Calculated properties

Li₃VS₃Se (R3m, rhombohedral) | PBEsol | shear modulus (Hill average): 5.67 GPa | Young's modulus (Hill average): 14.68 GPa | elastic constant C11: 20.07 GPa | elastic constant C12: 6.59 GPa | elastic constant C13: 9.82 GPa
MgTaIr₂ (P4/mmm, tetragonal) | PET-OMAD-S (machine-learned potential) | shear modulus (Hill average): 85.34 GPa | Young's modulus (Hill average): 219.8 GPa | elastic constant C11: 295.4 GPa | elastic constant C12: 114.2 GPa | elastic constant C13: 132.7 GPa | elastic constant C33: 214.0 GPa
BaMgAg (P-6m2, hexagonal) | PET-OMAD-S (machine-learned potential) | shear modulus (Hill average): 9.61 GPa | Young's modulus (Hill average): 25.64 GPa | elastic constant C11: 42.46 GPa | elastic constant C12: 27.36 GPa | elastic constant C13: 17.10 GPa | elastic constant C33: 31.62 GPa
Ag4Al (Immm) | SevenNet-l3i5 (machine-learned potential) | shear modulus (Hill average): 16.56 GPa | Young's modulus (Hill average): 46.85 GPa | Poisson's ratio (Hill average): 0.415 | longitudinal speed of sound in a polycrystal: 3.608 km/s | transverse speed of sound in a polycrystal: 1.377 km/s | elastic Debye temperature: 179.3 K